Simulation summary

Within HSEsol, a free-standing 2D crystal of InGeTe3 (space group R-3) (1 layer) is found to have a calculated band gap of 1.54 eV.